{"formula": "crystalline germanium (Fd-3m) with 6.8×10²⁰ cm⁻³ of antimony impurities occupying 1.56% of the lattice sites", "case": "periodic array of neutral dopants, at the undoped r2SCAN lattice, no spin-orbit coupling, conduction band edge taken at L", "xc": "TASK on r2SCAN geometries", "remark": "not checked against measurements", "impurity scattering potential for electrons (rms matrix element times cell volume) at q = 0.96 Å⁻¹ and 0.02 eV from the conduction band edge [eV Å³]": 5}
{"formula": "O-site-doped In2O3 (Ia-3) with [H]/([H] + [O]) = 2.08% (9.5×10²⁰ cm⁻³)", "case": "periodic array of neutral dopants, at the undoped r2SCAN lattice, no spin-orbit coupling", "xc": "TASK on r2SCAN geometries", "remark": "not checked against measurements", "impurity scattering potential for electrons (rms matrix element times cell volume) at q = 0.62 Å⁻¹ and 1.21 eV from the conduction band edge [eV Å³]": 160}
{"formula": "sulfur-doped InP (F-43m) with a dopant concentration of 7.3×10²⁰ atoms/cm³ (3.7% of the phosphorus replaced)", "case": "periodic array of neutral dopants, at the undoped r2SCAN+rVV10 lattice, no spin-orbit coupling", "xc": "TASK on r2SCAN geometries", "remark": "not checked against measurements", "impurity scattering potential for electrons (rms matrix element times cell volume) at q = 0.62 Å⁻¹ and 0.83 eV from the conduction band edge [eV Å³]": 140}
{"formula": "InP (F-43m) with Bi on 3.12% of the P sites (6.1×10²⁰ cm⁻³)", "case": "periodic array of neutral dopants, at the undoped r2SCAN+rVV10 lattice, no spin-orbit coupling", "xc": "HSE06 on r2SCAN geometries", "remark": "not checked against measurements", "impurity scattering potential for electrons (rms matrix element times cell volume) at q = 0.93 Å⁻¹ and 0.90 eV from the conduction band edge [eV Å³]": 60}
{"formula": "InGaZnO4 (R3m) with Y on 6.25% of the Ga sites (7.7×10²⁰ cm⁻³)", "case": "crystal with Ga and Zn in separate layers, periodic array of neutral dopants, at the undoped r2SCAN lattice, no spin-orbit coupling", "xc": "TASK on r2SCAN geometries", "remark": "not checked against measurements", "impurity scattering potential for electrons (rms matrix element times cell volume) at q = 0.60 Å⁻¹ and 1.09 eV from the conduction band edge [eV Å³]": 57}
{"formula": "β-phase Ga2O3 (C2/m) at a doping level of 1.6×10²¹ cm⁻³ (Al substituting for 4.17% of the Ga atoms)", "case": "periodic array of neutral dopants, site beside 6 O, at the undoped r2SCAN lattice, site symmetry m, no spin-orbit coupling", "xc": "r2SCAN", "remark": "not checked against measurements; another form is close in energy, and other methods may prefer it", "impurity scattering potential for electrons (rms matrix element times cell volume) at q = 0.67 Å⁻¹ and 1.21 eV from the conduction band edge [eV Å³]": 21}
{"formula": "crystalline silicon (Fd-3m) with 7.7×10²⁰ cm⁻³ of carbon impurities occupying 1.56% of the lattice sites", "case": "periodic array of neutral dopants, at the undoped r2SCAN lattice, no spin-orbit coupling", "xc": "HSE06 on r2SCAN geometries", "remark": "not checked against measurements", "impurity scattering potential for electrons (rms matrix element times cell volume) at q = 0.58 Å⁻¹ and 0.04 eV from the conduction band edge [eV Å³]": 25}
{"formula": "4H-SiC (P63mc) doped with arsenic to 1.0×10²¹ cm⁻³ (2.08% of the carbon sites)", "case": "periodic array of neutral dopants, site beside 4 Si (hexagonal), at the undoped r2SCAN lattice, site symmetry 3m, no spin-orbit coupling", "xc": "r2SCAN", "remark": "not checked against measurements; another form is close in energy, and other methods may prefer it", "impurity scattering potential for electrons (rms matrix element times cell volume) at q = 1.18 Å⁻¹ and 0.00 eV from the conduction band edge [eV Å³]": 62}